DFT results

We ran LAK on CuSb in #225 and found that its calculated E_gap is 0.00 eV. When SnPb5SiO8 in #44 is calculated with DD-RSH-CAM, the calculated E_gap is 3.19 eV. We ran LC-ωPBE on Sr2PbGeO4 in #25 and found that its calculated E_gap is 6.55 eV. We ran hybrid DFT (HSE06) on Ga6P2As3Sb in P-4m2 (+1% biaxial strain in the (001) plane) and found that its calculated E_gap is 1.20 eV.